crystal	system	theory	remark	adsorption energy for molecular (undissociated) adsorption, negative if favorable [eV]
clean tungsten (110) surface	H2 adsorbed on a full inhibitor layer of pyrrole (bound by pyrrole → C4H4N* + ½ H2; 4.7 per nm²), 1.48 nm² cell	r2SCAN+rVV10	this method missed its lab check on layers' densities and losses	-0.27